an estimate of Ce³⁺'s light (r2SCAN+U ΔSCF and a learned potential's force constants, scaled to measurement) predicts that tetragonal BaMg2Ga2N4 in P4/m, tetragonal has an estimated Ce³⁺ 5d→4f emission energy of 2.18 eV.